Computed values

According to r²SCAN, RuO₂H [Pmn2₁, orthorhombic] has a gain of a non-collinear order over the lowest collinear one of 0.0 meV per magnetic atom, a gain of a non-collinear order with the crystal held of 0.0 meV per magnetic atom, a gain of a non-coplanar order over the lowest flat or collinear one of 0.0 meV per magnetic atom, a gain of the lowest order found, collinear or not, over the try's own of 0.0 meV per magnetic atom, a net moment per magnetic atom with spins free to turn of 1.00 μB and a magnetisation with spins free to turn of 0.35 T.
At the r²SCAN level, VO [Pmmn] shows a gain of a non-collinear order over the lowest collinear one of 0.0 meV per magnetic atom, a gain of a non-collinear order with the crystal held of 0.0 meV per magnetic atom, a gain of a non-coplanar order over the lowest flat or collinear one of 0.0 meV per magnetic atom, a gain of the lowest order found, collinear or not, over the try's own of 0.0 meV per magnetic atom, a net moment per magnetic atom with spins free to turn of 0.00 μB and a magnetisation with spins free to turn of 0.00 T.